the reaction CH2NC* → CHNC* + H* on Rh(111) was studied in harmonic transition-state theory on RPBE//rev-vdW-DF2, where its log10 k_f(200 °C) in s⁻¹ equals 2.0, its log10 k_f(300 °C) in s⁻¹ equals 3.7, its log10 k_f(400 °C) in s⁻¹ equals 4.9 and its log10 of the reverse reaction rate per site in s⁻¹ at unit coverages and 300 °C equals 8.2. Within harmonic transition-state theory on rev-vdW-DF2, the reaction Al(CH3CH(CH2)CH3)3F* → Al(CH3CH(CH2)CH3)3* + F* on Al-terminated Al3Ta(110) (remark: this method missed its lab check on barriers) is found to have a log10 k_f(200 °C) in s⁻¹ of 2.9, a log10 k_f(300 °C) in s⁻¹ of 4.8, a log10 k_f(400 °C) in s⁻¹ of 6.1 and a log10 of the reverse reaction rate per site in s⁻¹ at unit coverages and 300 °C of 10.0. the splitting of AlH(CH3)2Cl* into AlH(CH3)Cl* and CH3* on the Al3Ti(110) surface with aluminum as the outermost layer was studied in harmonic transition-state theory on rev-vdW-DF2 (remark: this method missed its lab check on barriers; the saddle is mainly another motion than the bond's breaking), where its log10 k_f(200 °C) in s⁻¹ equals 9.7, its log10 k_f(300 °C) in s⁻¹ equals 10.2, its log10 k_f(400 °C) in s⁻¹ equals 10.5 and its log10 of the reverse reaction rate per site in s⁻¹ at unit coverages and 300 °C equals 8.5. P(CH3)3* → P(CH3)2* + CH3* on Al-terminated θ-CuAl2(001) was studied in harmonic transition-state theory on r2SCAN+rVV10//rev-vdW-DF2 (remark: the same calculation in rev-vdW-DF2 missed its lab check on barriers), where its log10 k_f(200 °C) in s⁻¹ equals -4.5, its log10 k_f(300 °C) in s⁻¹ equals -1.4, its log10 k_f(400 °C) in s⁻¹ equals 0.8, its log10 of the reverse reaction rate per site in s⁻¹ at unit coverages and 300 °C equals -3.7 and its base-10 logarithm of the reactive sticking coefficient at 300 °C equals -6.6. Within harmonic transition-state theory on rev-vdW-DF2, the carbon-depositing step CH3CC* → CH3C* + C* on the (0001) face of ruthenium (remark: this method missed its lab check on barriers) is found to have a log10 k_f(200 °C) in s⁻¹ of 3.1, a log10 k_f(300 °C) in s⁻¹ of 4.8, a log10 k_f(400 °C) in s⁻¹ of 6.0 and a log10 of the reverse reaction rate per site in s⁻¹ at unit coverages and 300 °C of 1.4. the reaction SiH2CH3* → SiHCH3* + H* on Si-terminated TaSi2(10-12) was studied in harmonic transition-state theory on rev-vdW-DF2 (remark: this method missed its lab check on barriers; further bonds break past the saddle), where its log10 k_f(200 °C) in s⁻¹ equals 13.0, its log10 k_f(300 °C) in s⁻¹ equals 13.0 and its log10 k_f(400 °C) in s⁻¹ equals 13.1. Within harmonic transition-state theory on optB88-vdW//rev-vdW-DF2, the reaction AlH(acac)* → AlH* + acac* on Al/Co-terminated CoAl(110) (acac: acetylacetonate) (remark: the same calculation in rev-vdW-DF2 missed its lab check on barriers; a much lower path may exist; an earlier saddle may be higher) is found to have a log10 k_f(200 °C) in s⁻¹ of -8.6, a log10 k_f(300 °C) in s⁻¹ of -5.0, a log10 k_f(400 °C) in s⁻¹ of -2.5 and a log10 of the reverse reaction rate per site in s⁻¹ at unit coverages and 300 °C of 6.4. the reaction Ni(Cp)* → Ni* + (Cp)* on Ni(111) was studied in harmonic transition-state theory on optB88-vdW//rev-vdW-DF2 (remark: the same calculation in rev-vdW-DF2 missed its lab check on barriers), where its log10 k_f(200 °C) in s⁻¹ equals 7.1, its log10 k_f(300 °C) in s⁻¹ equals 7.9, its log10 k_f(400 °C) in s⁻¹ equals 8.5 and its log10 of the reverse reaction rate per site in s⁻¹ at unit coverages and 300 °C equals 9.9.